Computed values

Calculations on V_O point defect at the 180° DW on (010) in o-HfO2 (Pca2_1) (with the tetragonal pattern reversed and the polar layers in register, which is locally Pbca, charge 0, defect at (0.25, 0.75, 0.25) of the non-polar parent's cell, 3-fold O site, one defect per 53 Å² of wall, wall moving with oxygen crossing the cation plane) with HSE06 on r²SCAN+rVV10 geometries (remark: not checked against measurements) yield a barrier for the wall to step through the defect (easier direction) of 0.839 eV, a barrier for the wall to step through the defect (harder direction) of 0.891 eV, a highest overall climb for the wall to pass the defect (easier direction) of 0.971 eV, a highest overall climb for the wall to pass the defect (harder direction) of 0.984 eV and a barrier for the same area of wall without the defect of 0.930 eV.
With r²SCAN+rVV10//rev-vdW-DF2, we obtain for the reaction Rh(Me-amd)* + O* → Rh* + CH3NC(CH3)(O)NCH3* on Rh(111) (Me-amd: N,N'-dimethylacetamidinate) (remark: the same calculation in rev-vdW-DF2 missed its lab check; the saddle is only one stage's, and another may be higher; the barrier may be too low, as DFT didn't follow the whole path; DFT didn't follow the whole path; the slab's lower magnetic state isn't used; the top lies below the separated reactants or products) an activation barrier from the separately adsorbed reactants of 0.80 eV.
Calculations on the Si-terminated C54 TiSi2(111) slab with B substituted at one Si site 4.4 Å below the surface (axes a < b < c) with rev-vdW-DF2 (remark: this method missed its lab check on pure metals; the clean surface is partly reconstructed) yield a substitution energy (B taken from gaseous BH3 minus 3/2 H2, Si returned to solid Si) of 0.31 eV.
Calculations on a Si dangling-bond defect with one Si-Ge and two Si-Si back bonds near the interface between nitrided SiO2 and (110)-oriented Si0.75Ge0.25 epitaxially strained to Si (1.0 Å into the Si0.75Ge0.25 from interface 2) with TASK (remark: one site in one model; the same calculation in HSE06 failed its lab check on Si and SiC) yield an effective correlation energy U (charge 0) of 0.82 eV.